Simulation summary

Formula; Symmetry; Theory; Result; observed
CsCuSe; Cmcm; optPBE-vdW; "transverse speed of sound in a polycrystal 1.178 km/s; elastic Debye temperature 117.7 K"; -
Fe₆Sn₃SiGe₂; Immm; r2SCAN; formation energy 0.50 eV per atom; -
La₃SeS₂; P3̄m1; optB88-vdW; formation energy -2.28 eV per atom; -
BaCaPt₂N₂; P4̄m2; PET-MAD-S 1.6 (machine-learned potential); "elastic constant C44 29.56 GPa; Poisson's ratio (Hill average) 0.325; longitudinal speed of sound in a polycrystal 4.332 km/s; transverse speed of sound in a polycrystal 2.207 km/s; elastic Debye temperature 276.5 K"; -
BaSrAuAs; F4̄3m; r2SCAN; bulk modulus 43 GPa; -
MgCd₅Se₄Te₂; P3m1; PET-OMat-S (machine-learned potential); volume 31.5 Å³ per atom; -
Ga₂S₃; I4₁md; PET-OMat-S (machine-learned potential); formation energy -0.67 eV per atom; Ga2S3 (Cc): formation enthalpy -516.3 kJ/mol (298 K)
HfO; P6̄2m; HSE06; volume 12.4 Å³ per atom; -